Task: estimate the r²SCAN+rVV10 result for MnNa2Pa2Se6 (C2/m).
Answer: per-atom electron population of the occupied Mn(3d) states 5.3, band center ε_3d − E_VBM of occupied Mn states -3.90 eV, per-atom electron population of the occupied Pa(6d) states 2.4, per-atom electron population of the occupied Pa(5f) states 1.8, band center ε_5f − E_VBM of occupied Pa states -1.06 eV and per-atom electron population of the occupied Se(4p) states 4.7

Task: estimate the r2SCAN result for Ca2CuPd2 (Fdd2).
Answer: electronic density of states at the Fermi level N(EF) 0.36 per eV per atom

Task: estimate the r2SCAN result for In4La2Sc3 (P21/c).
Answer: La-site Vzz 6.19 ×10²¹ V/m², quadrupole asymmetry parameter for lanthanum 0.17, magnitude of CQ(La) 30.8 MHz and highest NQR transition frequency for La 6.59 MHz

Q: What does r²SCAN+rVV10 give for La4RuTe3 (P2/c)?
A: The D_calc is 6.56 g/cm3.

Q: What does r2SCAN give for PSi3Zr5 (P63/mcm)?
A: The absorption cross section per unit volume of a small sphere in water from 400 to 700 nm is 13 μm²/μm³ and the absorption cross section per unit volume of a small sphere in water from 700 to 1350 nm is 4.8 μm²/μm³.

Q: What does r²SCAN + spin-orbit coupling give for inverse spinel Mg2TiO4 (Imma)?
A: The valence-band spin splitting Δv is 0.00 meV, the k-linear spin-splitting coefficient of the valence band is 0.00 eV Å, the conduction-band spin splitting Δc is 0.00 meV and the k-linear conduction-band spin-splitting coefficient is 0.00 eV Å.

Q: What does r²SCAN+rVV10 give for Cs4HI2Br (P2/m)?
A: The ⟨q_Bader⟩(Cs) is 0.81 e, the ⟨q_Bader⟩(H) is -0.78 e, the ⟨q_Bader⟩(I) is -0.81 e and the ⟨q_Bader⟩(Br) is -0.83 e.

Task: estimate the r2SCAN result for CrGa2MnRh4 (P4/mmm).
Answer: incompressibility 204 GPa